Simulation summary

At the r²SCAN-D4/SMD//B3LYP-D4 with no outer waters level, the aqueous conversion of [Sc(C6H5O2)(H2O)6]²⁺ (pentagonal bipyramidal, singlet, ligand bound by 1 phenolic O, protonated at phenolic O) to [Sc(C6H5O2)(H2O)5]²⁺ (octahedral, singlet, ligand bound by 1 phenolic O, protonated at phenolic O) (balanced by liquid water; ligand, in any protonation state: catecholate) (remark: not checked against measurements) shows a ΔG°(25 °C) of -5.0 kJ/mol.

According to RPBE on rescaled r²SCAN geometries, a free-standing 0.6 nm diameter [010] nanowire of Cu3Al [Pmmn] (with the a axis shorter than b, 12 atoms per repeat, as Al3Cu9) (remark: this method missed its lab check on elements' work functions; partly reconstructed from the ideal cut) has a work function Φ of 4.10 eV.

At the optB86b-vdW on r²SCAN geometries level, vacancy-mediated migration of Ca in Ti5Si3 (pentatitanium trisilicide) [P63/mcm] (substituting for Ti, as a complex with a vacant Ti site) (remark: not checked against measurements) shows a vacancy–solute binding energy, positive for attraction of 0.11 eV.

According to HSE06 hybrid DFT, K in an interstitial position (K_i) in Al4Sb3As [P-43m] (alloy with an ordered atomic arrangement) (remark: a lower state may be missing; this method missed its lab check) has a highest thermodynamically stable charge state of 1 e and a lowest stable charge state q of 0.00 e.

According to HSE06 hybrid DFT, Re adatom on a freestanding 2H-WS2 monolayer (remark: the same atoms are lower as another defect; such sites, shapes and spins missed their lab check) has a total spin magnetization for charge state +1 of 6 μB, a d(Re–S) to the nearest neighbour at q = +1 of 2.70 Å, a h_Re above the outer atomic plane (q = +1) of 1.97 Å, a Bader charge of Re for the defect in charge state +1 of 0.70 e, a total spin magnetization for charge state 0 of 3 μB and a d(Re–S) to the nearest neighbour at q = 0 of 2.23 Å.

According to HSE06-D3(BJ)//r²SCAN+rVV10 with a ωB97M-V cluster correction, the reaction N-Zr(NH2)2(NMe2)* + NH3 → N-Zr(NH2)3* + HNMe2 (co-reactant's ligand exchange; following N-H* + Zr(NMe2)4 → N-Zr(NMe2)3* + HNMe2 and then N-Zr(NMe2)3* + NH3 → N-Zr(NH2)(NMe2)2* + HNMe2 and then N-Zr(NH2)(NMe2)2* + NH3 → N-Zr(NH2)2(NMe2)* + HNMe2; the grafted Zr is bonded to one N, one NH and one NH2 of the surface) on β-Si3N4(0001) slab with 6.0 NH2 and 6.0 NH surface sites per nm² (simulation box cross-sectional area: 1.50 nm2) (remark: r2SCAN+rVV10 missed its lab check on barriers) has a barrier height ΔE‡ referenced to the adsorbed reactant state of 0.93 eV, a TS energy relative to isolated reactants of 0.26 eV, a reverse activation energy relative to the adsorbed products of 0.57 eV and a maximum rise in energy from any state to a later one on the full reaction and desorption profile of 0.93 eV.

At the binary-encounter-Bethe (BEB) theory on Hartree-Fock orbitals with an ωB97M-V threshold level, gaseous SbI2 (name: antimony diiodide) (remark: this method missed its lab check) shows a peak electron-impact TICS of 15.3 Å².

According to DD-PBE0 on HSE06 geometries, Tc replacing Si (TcSi) in 4H-silicon carbide (4H polytype, charge 0, spin 1/2, on the quasi-cubic site of Si, about C1 symmetry, nucleus: C with 3 Si at 1.87 to 1.89 Å and 1 Tc at 1.97 Å, 1.97 Å from the atom with the most spin, mean of 2 alike) has a carbon-13 contact hyperfine coupling of -12.5 MHz, a b(¹³C) (where A∥ = a + 2b) of 2.12 MHz and a site spin magnetisation (Voronoi-cell integration) of 0.017 electrons.

According to r2SCAN meta-GGA, the Mg-La pair (MgHf–LaHf) in HfZrO4 (HZO) [Pc] (ordered alloy, ground-state structure in each charge state) (remark: the pair may not be bound; its two charges lie on unlike sites or axes; not checked against measurements) has a (1−/3−) level relative to the valence band maximum of 0.89 eV, a pressure derivative of the (-1/-3) level position above the valence-band maximum of 12 meV/GPa and a pressure coefficient of the (-1/-3) transition level relative to the conduction band, as depth below the CBM of 1 meV/GPa.

At the HSE06 hybrid DFT level, Ir on Te's site in alpha-TeO2 [P41212] (remark: a further charge may be stable; the carriers may be the host's own; a charge may not be stable) shows a lowest stable charge state q of -5 e.

At the rev-vdW-DF2 on r²SCAN+rVV10 geometries level, one F atom on free-standing monolayer h-BN with a 21.8° tilt boundary of pentagons and heptagons, with N-N bonds (the relaxed defect's two sides differ, and one is called the upper) (remark: r2SCAN+rVV10 missed the one such barrier measured; bonds of the sheet break open; partly strain, at r2SCAN+rVV10's lattice constant) shows an E(TS) − E(sheet) − E(free atom) for passage through the sheet of 0.91 eV, an energy at the penetration saddle point, ½ F2 reference of 2.09 eV and a transition-state energy for passing through, relative to an adatom on the pristine sheet of 3.00 eV.

According to rev-vdW-DF2//r²SCAN+rVV10, the reaction BCl3 → BCl2* + Cl* (dissociative adsorption) on bare wurtzite ZnO(10-10) (simulation box cross-sectional area: 1.34 nm2) (remark: not checked against measurements) has an energy change on reactant adsorption (adsorbed minus separated) of -2.31 eV and an E(product) − E(separated reactants) of -2.66 eV.

According to r2SCAN meta-GGA, vacancy-mediated migration of vanadium in RuAl (ruthenium aluminide) [Pm-3m] (substituting for Al, as a complex with a vacant Al site) (remark: this method missed its lab check; a lower, disordered structure isn't counted; a lower path may be missing; the vacancy wasn't relaxed in its final electronic state) has an activation energy of diffusion at a fixed vacancy concentration of 3.72 eV.

According to r2SCAN meta-GGA, an O-vacancy defect close to the Al2O3-on-InP(001) interface (InP termination: In) (5.8 Å into the amorphous Al2O3 from interface 2, the lower cation-terminated (001) face of InP against Al2O3, at a site bonded to 3 Al) (remark: one site in one model; a nearby site is lower; a lower state of another sort isn't counted; not converged with the cell's size; a lower structure may be missing; the same calculation in HSE06 missed its lab check) has an effective correlation energy U_eff at charge state +1 of 0.40 eV.

According to r2SCAN meta-GGA, a Ga atom (bonded to 4 O; 2.14 Å from the defect) at an O vacancy with two H 3.9 and 4.1 Å away (charge 0; as two H on metals; the missing O was bonded to 3 Ga; the metals nearest to the vacant site are Ga at 2.1 Å, Ga at 2.1 Å, Ga at 2.8 Å, Ga at 2.9 Å and Ga at 2.9 Å) in amorphous InGaO_x (In/Ga = 1/5) (remark: not checked against measurements; a learned potential made the glass; includes a lasting rearrangement of the glass; with the core hole its sign may differ) has an initial-state gallium 1s core-electron binding energy minus its mean value in the film without defects of 0.86 eV and an initial-state chemical shift of the Ga 1s XPS binding energy from the same atom's defect-free value of 0.31 eV.

According to optB88-vdW//rev-vdW-DF2, the Hf(HCl)(NH)Cl adsorbate on the Hf/N-terminated HfN(100) facet (remark: the same calculation in rev-vdW-DF2 missed its lab check) has a formation energy relative to Hf(s), HCl(g), NH3(g) and H2(g) of -4.03 eV.

At the HSE06-D3(BJ)//r²SCAN+rVV10 level, a neutral P atom on As's site in pristine AlAs(001) c(4×4)β (slab model with a 1.28 nm² lateral cell) (remark: r2SCAN+rVV10 missed its lab check) shows a segregation energy from the eighth atomic layer to the top atomic layer (negative if favourable) of 0.49 eV, a segregation energy from the eighth atomic layer to the second atomic layer (a fourfold site next to two anions) (negative if favourable) of 0.13 eV, a segregation energy from the eighth atomic layer to the second atomic layer (a threefold site next to one anion) (negative if favourable) of 0.25 eV, a segregation energy from layer 8 to layer 4, negative if favorable of -0.10 eV and an energy of segregation from the 8th to the 6th atomic layer (negative when favoured) of 0.01 eV.

According to rev-vdW-DF2, the band of the bend of OH bonded to Hf and Si (one mode per cell) at the reacting site after the step O-HfCl3* + H2Se → O-HfCl2(SeH)* + HCl (earlier: HfCl4 binds at O-H and loses Cl as HCl) on hydroxylated α-cristobalite SiO2(101) (single silanols, 4.9 OH/nm²) (computational cell 1.6 nm² in area) (remark: such values missed their lab check in r2SCAN+rVV10; the product may have lower forms) has a wave number (harmonic) of 1102 cm⁻¹.

At the rev-vdW-DF2 level, the band of the rock of CH3 bonded to Si (mixed with the antisymmetric Si-C stretch of CH3 bonded to Si; the 2nd highest in wavenumber of 3 such; one mode per cell) at the reacting site after the step SiMe3(NMe2) → SiMe3* + NMe2* on bare GaN(10-10) surface (computational cell 1.0 nm² in area) (remark: not checked against measurements; the product may have lower forms) shows an IR band intensity per simulation cell (electric field along the surface normal) of 0.0 km/mol.

According to rev-vdW-DF2, SiH3* on hfac-precovered Ru(0001) (1.3 hfac/nm²) (1.59 nm² cell, hfac: hexafluoroacetylacetonate) (remark: this method missed its lab check on clean surfaces) has a ΔE_form (ref. SiH4(g) and H2(g)) of -2.62 eV.

According to DFT (PBEsol), the band of the Ge-H stretch of GeH3 bonded to Si (4 modes per cell) at the reacting site after the step Ge2H6(g) → GeH3* + GeH3* (at two top atoms that face each other across a trough (bare Si and bare Si)) on H-terminated Si(110) (apart from the reaction site) (computational cell 1.3 nm² in area) (remark: the product may have lower forms) has a harmonic freq. (intensity-weighted avg.) of 2066 cm⁻¹.

According to HSE06 hybrid DFT, a regular O atom (as a self-trapping site) near the interface of amorphous Al2O3 on amorphous InGaZn4O7 (5.6 Å into the amorphous InGaZn4O7 from interface 1, at a site bonded to 1 In + 2 Zn) (remark: one site in one model; this method missed its lab check) has an isotropic HFCC (17O) of the atom with the largest spin population, charge state +1 of -21.9 MHz.

According to r2SCAN meta-GGA, near-interfacial V_O defect with one H atom added, a-Al2O3 on a-SiO2 (1.7 Å from interface 1 on the amorphous SiO2 side) (remark: one site in one model; this method missed its lab check) has a Si-H bond length, charge state +1 of 1.453 Å, a harmonic Si-H bond-stretching frequency, q = +1 of 2383 cm⁻¹, an anharmonic silicon-hydrogen stretching wavenumber, charge +1 of 2319 cm⁻¹, a harmonic Si–D stretching frequency, charge state +1 of 1715 cm⁻¹ and an anharmonic Si-D stretching frequency, charge state +1 of 1681 cm⁻¹.

According to DD-PBE0 on HSE06 geometries, Zn replacing Zr (ZnZr) in monoclinic zirconium oxide [P21/c] (charge -1, spin 1/2, about C1 symmetry, nucleus: Zn with 3 O at 2.00 to 2.05 Å, part of the defect, 2.6 Å from the atom with the most spin) (remark: this charge is never the stable one; the isotropic part lacks core polarization) has a ⁶⁷Zn Fermi contact parameter a of -12.3 MHz and a ⁶⁷Zn anisotropic hyperfine constant b (A∥ = a + 2b) of 1.01 MHz.